Calculated properties

formula & space group & functional & result & lab value \\
\hline
Rb2LaYSe4 & P2/m & r2SCAN+rVV10 & m$_h$* (3° from a) 0.61 m_e; m$_h$* along b 0.75 m_e; hole mass 3° off the ab-plane normal 3.4 m_e & - \\
YbAgF$_4$ & I4/mcm, tetragonal & r2SCAN & hole effective mass in the ab plane 21 m_e; hole effective mass along the c axis 3.5 m_e & - \\
Ba$_3$TiAs$_4$ & Pnma, orthorhombic & r2SCAN+rVV10 & hole effective mass along the a axis 0.81 m_e; m$_h$* along b 0.86 m_e; hole effective mass along the c axis 1.7 m_e & - \\
roquesite (CuInS$_2$) & - & r2SCAN & hole effective mass in the ab plane 0.98 m_e; hole effective mass along the c axis 0.98 m_e & hole mass = 1.3 m_e (roquesite, Hall effect) \\
ZnCO$_3$ & Pnma, orthorhombic & r2SCAN & m$_h$* along b 2.6 m_e; hole effective mass along the c axis 2.8 m_e; hole effective mass along the a axis 39 m_e & - \\
NaCeAgSe$_3$ & P2$_1$/m, monoclinic & r2SCAN+rVV10 & m$_h$* along b 0.39 m_e; hole effective mass along the a axis 2.0 m_e & - \\
C$_{15}$H$_{17}$FN$_2$O$_2$ & P$\bar{1}$, triclinic & r2SCAN+rVV10 & hole effective mass at 12° from [01$\bar{1}$] 10 m_e; hole effective mass at 14° from [011] 22 m_e; effective mass of holes at 18° to the bc-plane normal 42 m_e & - \\
Cs$_2$Li$_2$ThTe$_4$ & C2/m, monoclinic & r2SCAN+rVV10 & m$_h$* along b 1.0 m_e; m$_h$* (2° from a) 1.1 m_e; hole mass 2° off the ab-plane normal 6.2 m_e & - \\
AgCmS$_2$ & P2$_1$/c, monoclinic & r2SCAN & hole effective mass at 8° from [10$\bar{1}$] 0.67 m_e; m$_h$* along b 1.1 m_e; hole effective mass at 6° from [101] 4.2 m_e & - \\
Sr$_2$V$_2$O$_7$ & Cmc2$_1$, orthorhombic & r2SCAN & hole effective mass along the a axis 0.97 m_e; hole effective mass along the c axis 25 m_e & - \\
TiWO$_4$ & Cmmm, orthorhombic & r2SCAN+U & m$_h$* along b 0.78 m_e; hole effective mass along the a axis 1.3 m_e; hole effective mass along the c axis 2.4 m_e & - \\
LiScGe$_2$O$_6$ & P2$_1$/c, monoclinic & r2SCAN & m$_h$* along b 5.1 m_e; hole mass 6° off the ab-plane normal 5.3 m_e; m$_h$* (6° from a) 24 m_e & - \\
Ca3BiN & P63/mmc & r2SCAN+rVV10 & hole effective mass in the ab plane 0.48 m_e; hole effective mass along the c axis 0.10 m_e & - \\
Pr$_2$Ti$_3$O$_8$Cl$_2$ & Pbcn, orthorhombic & r2SCAN & hole effective mass along the a axis 1.1 m_e; hole effective mass along the c axis 2.8 m_e; m$_h$* along b 12 m_e & - \\
C$_5$H$_{12}$ClGaO & P2$_1$/c, monoclinic & r2SCAN+rVV10 & effective hole mass along a direction tilted 14° from the c axis 0.81 m_e; effective mass of holes at 14° to the bc-plane normal 4.2 m_e & - \\
Mg$_4$ReN$_5$ & I4, tetragonal & r2SCAN & hole effective mass in the ab plane 1.5 m_e; hole effective mass along the c axis 4.2 m_e & - \\
ordered Rb$_{0.2}$K$_{0.8}$I & I4/mmm, tetragonal & r2SCAN+rVV10 & hole effective mass in the ab plane 2.5 m_e; hole effective mass along the c axis 3.7 m_e & - \\
Na4Ag2SbP & Amm2 & r2SCAN & hole effective mass along the a axis 0.49 m_e; m$_h$* along b 0.55 m_e; hole effective mass along the c axis 1.5 m_e & - \\
K$_3$NaPt$_2$O$_6$ & C2/m, monoclinic & r2SCAN & m$_h$* (4° from a) 1.2 m_e; m$_h$* along b 1.5 m_e; hole mass 4° off the ab-plane normal 8.1 m_e & - \\
CeCoCl$_6$ & P$\bar{1}$, triclinic & r2SCAN+U+rVV10 & hole effective mass at 18° from [111] 1.7 m_e; effective mass of holes at 2° to the b-axis 9.6 m_e & - \\
EuTi(BO$_3$)$_2$ & R$\bar{3}$, rhombohedral & r2SCAN & hole effective mass in the ab plane 28 m_e; hole effective mass along the c axis 26 m_e & - \\
RbKMnSe$_2$S & C2/m, monoclinic & r2SCAN+rVV10 & hole effective mass along the c axis 3.1 m_e; m$_h$* along b 11 m_e & - \\
CsRb$_2$SiF$_7$ & P4/mbm, tetragonal & r2SCAN & hole effective mass along the c axis 0.69 m_e & - \\
BaIn2P2 & P63/mmc & r2SCAN+rVV10 & hole effective mass in the ab plane 0.45 m_e; hole effective mass along the c axis 0.074 m_e & - \\
NaMgFeF$_6$ & P321, trigonal & r2SCAN+U & hole effective mass in the ab plane 26 m_e & - \\
C$_9$H$_{12}$N$_4$O$_2$S & C2/m, monoclinic & r2SCAN+rVV10 & hole mass 3° off the ab-plane normal 16 m_e; m$_h$* along b 41 m_e & - \\
Ca$_2$NI & P6$_3$/mmc, hexagonal & r2SCAN & hole effective mass in the ab plane 4.6 m_e; hole effective mass along the c axis 2.5 m_e & - \\
PdPuI$_6$ & C2/m, monoclinic & r2SCAN+rVV10 & m*$_h$ (∥ [10$\bar{1}$]) 0.59 m_e; m*$_h$ (∥ [101]) 7.1 m_e; m$_h$* along b 29 m_e & - \\
CrBr$_2$Cl & C2/m, monoclinic & r2SCAN+U+rVV10 & hole effective mass at 6° from [101] 1.6 m_e; m$_h$* along b 1.8 m_e; hole effective mass at 7° from [10$\bar{1}$] 5.0 m_e & - \\
Pb$_2$VO(SeO$_3$)$_3$ & P2$_1$/c, monoclinic & r2SCAN+U & m$_h$* (6° from a) 3.5 m_e; m$_h$* along b 10 m_e; hole mass 6° off the ab-plane normal 20 m_e & - \\
NaAgCrCl$_6$ & C2, monoclinic & r2SCAN+U & hole effective mass at 7° from [10$\bar{1}$] 14 m_e; m$_h$* along b 26 m_e; hole effective mass at 12° from [101] 36 m_e & - \\
TaHSe$_2$ & R3m, rhombohedral & r2SCAN+rVV10 & hole effective mass in the ab plane 0.81 m_e; hole effective mass along the c axis 1.3 m_e & - \\